Calculated properties

When AuCuSn [I4/mmm] (+3.6% uniaxial strain along [100]) is calculated with GGA-PBEsol, the electronic density of states near the Fermi level (within about 0.2 eV) is 0.300 states/eV per atom, the E_strain is 5.578 meV per atom and the longitudinal stress in uniaxial tension (+) or compression (−) is 2.920 GPa.